DFT results

crystal, case, method, remark, Fermi-referenced Ir 4f7/2 XPS binding energy calibrated to a single measured peak [eV], iridium 4f7/2 core-electron binding energy shift (ΔCEBE) from the same level in the substrate [eV]
bare Ir(111), "surface Ir atom (bonded to 9 Ir, and to Si of the adsorbate; 0.1 Å above the adsorbate-free surface's top heavy atom; one of 3 alike) beside reacted SiCl2 (split into ClSi (on Ir) and Cl (on Ir)), coverage 0.98 per nm²", PBEsol ΔSCF on r²SCAN+rVV10 geometries, "its lab check passed, but had no case like this; other products may be lower", 60.39, -0.41